Calculated properties

- Al1 Ca1 La1 O4 in Cmcm: r2SCAN with the gap of HSE06, with independent particles largest principal value of the long-wavelength refractive index n_∞ 1.96, effective single-oscillator energy 10.6 eV
- PbTi3O7 in P21/m: r2SCAN with the gap of HSE06, with independent particles largest principal value of the long-wavelength refractive index n_∞ 2.36, effective single-oscillator energy 7.1 eV
- Ca1 Pb1 Te2 in I41/amd: r2SCAN+rVV10 with the gap of HSE06, with independent particles largest principal value of the long-wavelength refractive index n_∞ 3.56, effective single-oscillator energy 3.0 eV
- ordered Sn0.5Si0.5O2 in P3121: r2SCAN with the gap of HSE06, with independent particles largest principal value of the long-wavelength refractive index n_∞ 1.67, effective single-oscillator energy 11.0 eV
- alpha-quartz GeO2 in P3121: r2SCAN with the gap of HSE06, with independent particles largest principal value of the long-wavelength refractive index n_∞ 1.69, effective single-oscillator energy 11.5 eV
- BiScTe3 in R3m: r2SCAN with the gap of HSE06, with independent particles largest principal value of the long-wavelength refractive index n_∞ 3.85, effective single-oscillator energy 2.8 eV
- scheelite-type CaMoO4 in I41/a: r2SCAN with the gap of HSE06, with independent particles largest principal value of the long-wavelength refractive index n_∞ 2.08, effective single-oscillator energy 8.5 eV
- O9 Ra3 Sc4 in R-3m: r2SCAN with the gap of HSE06, with independent particles largest principal value of the long-wavelength refractive index n_∞ 2.07, effective single-oscillator energy 9.2 eV
- Ba2 La2 O5 in P21/c: r2SCAN with the gap of HSE06, with independent particles largest principal value of the long-wavelength refractive index n_∞ 2.03, effective single-oscillator energy 9.3 eV
- Mg2CdWO6 in R3: r2SCAN with the gap of HSE06, with independent particles largest principal value of the long-wavelength refractive index n_∞ 2.07, effective single-oscillator energy 8.1 eV
- O6 Sr2 Ta1 Y1 in Fm-3m: r2SCAN with the gap of HSE06, with independent particles largest principal value of the long-wavelength refractive index n_∞ 1.95, effective single-oscillator energy 9.6 eV
- chalcostibite-type CuSbSe2: r2SCAN with the gap of HSE06, with independent particles largest principal value of the long-wavelength refractive index n_∞ 3.88, effective single-oscillator energy 3.0 eV
- Mo2SeS3 in P21/m: r2SCAN+rVV10 with the gap of HSE06, with independent particles largest principal value of the long-wavelength refractive index n_∞ 3.72, effective single-oscillator energy 3.8 eV
- Ba4 Nb2 O9 in P321: r2SCAN with the gap of HSE06, with independent particles largest principal value of the long-wavelength refractive index n_∞ 1.98, effective single-oscillator energy 9.3 eV
- Ag2 O4 W1 in Pnnm: r2SCAN with the gap of HSE06, with independent particles largest principal value of the long-wavelength refractive index n_∞ 2.24, effective single-oscillator energy 7.1 eV
- N3 Na1 Si2 in Cmc21, gap: G0W0: r2SCAN+rVV10 with the gap of G0W0@r2SCAN, with independent particles largest principal value of the long-wavelength refractive index n_∞ 1.91, effective single-oscillator energy 11.3 eV